Simulation summary

tetragonal iron disilicide, (001) in-plane biaxial strain of -2.4% by PBEsol+DMFT => maximum long-time d-shell magnetic moment in the paramagnetic phase 0.130 Bohr magnetons, largest unscreened (instantaneous) d-shell local moment 1.546 Bohr magnetons, effective mass enhancement 1.259
TiZnIn2 [P4/mmm], on the lattice of ScZnIn2 by PBEsol+DMFT => maximum long-time d-shell magnetic moment in the paramagnetic phase 0.217 Bohr magnetons, largest unscreened (instantaneous) d-shell local moment 1.729 Bohr magnetons, effective mass enhancement 1.236
Rb₃RhF₆ [R3̄, No. 148] by PBEsol+DMFT => maximum long-time d-shell magnetic moment in the paramagnetic phase 0.041 Bohr magnetons, largest unscreened (instantaneous) d-shell local moment 0.792 Bohr magnetons
titanium dioxide [Pna2₁, No. 33], in the unit cell of GeO₂ by PBEsol+DMFT => maximum long-time d-shell magnetic moment in the paramagnetic phase 0.000 Bohr magnetons, largest unscreened (instantaneous) d-shell local moment 1.205 Bohr magnetons
La2Ni2O3N [Fmmm] by PBEsol+DMFT => maximum long-time d-shell magnetic moment in the paramagnetic phase 0.349 Bohr magnetons, largest unscreened (instantaneous) d-shell local moment 1.044 Bohr magnetons, effective mass enhancement 2.049
trimanganese silicide [P4/mmm, No. 123] by PBEsol+DMFT (remark: doubtful: the cells may differ in a second way, such as a distortion that only some of them made, so their differences needn't come from the stated change) => maximum long-time d-shell magnetic moment in the paramagnetic phase 1.749 Bohr magnetons
Nb2GaC MAX phase [P63/mmc] by PBEsol+DMFT => maximum long-time d-shell magnetic moment in the paramagnetic phase 0.070 Bohr magnetons, largest unscreened (instantaneous) d-shell local moment 1.694 Bohr magnetons, effective mass enhancement 1.080
MoIr₅ [Cmmm, No. 65], external pressure of 8 GPa by PBEsol+DMFT => maximum long-time d-shell magnetic moment in the paramagnetic phase 0.129 Bohr magnetons, largest unscreened (instantaneous) d-shell local moment 1.743 Bohr magnetons, effective mass enhancement 1.024
Co₂Ni₃Ag [P4/mmm, No. 123] by PBEsol+DMFT => maximum long-time d-shell magnetic moment in the paramagnetic phase 1.295 Bohr magnetons, largest unscreened (instantaneous) d-shell local moment 1.755 Bohr magnetons, effective mass enhancement 3.089
Pt₂RhAl [P4/mmm, No. 123] by PBEsol+DMFT => maximum long-time d-shell magnetic moment in the paramagnetic phase 0.082 Bohr magnetons, largest unscreened (instantaneous) d-shell local moment 1.209 Bohr magnetons, effective mass enhancement 1.068
Cu3Au-type TiPt₃, -2% uniaxial strain parallel to [111] by PBEsol+DMFT => maximum long-time d-shell magnetic moment in the paramagnetic phase 0.093 Bohr magnetons, largest unscreened (instantaneous) d-shell local moment 1.555 Bohr magnetons, effective mass enhancement 1.075
Sr2NiCuAs2 [P-6m2], on the lattice of Sr2NiCuP2 by PBEsol+DMFT => maximum long-time d-shell magnetic moment in the paramagnetic phase 0.111 Bohr magnetons, largest unscreened (instantaneous) d-shell local moment 0.933 Bohr magnetons, effective mass enhancement 1.276